First-principles data

a free-standing (-111) film of 6 cation layers cut from monoclinic (P21/c) HfO2, bare, doped with 2 Sc for Hf and 1 O vacancy per 44 Å² cell, dopants in the middle layers by PBEsol on r2SCAN+rVV10 geometries (remark: not checked against measurements) -> solution energy (taking up bixbyite Sc2O3 and giving off monoclinic HfO2) 0.728 eV per Sc, magnitude of the dopant-induced change in the vacuum potential step across the slab 0.12 eV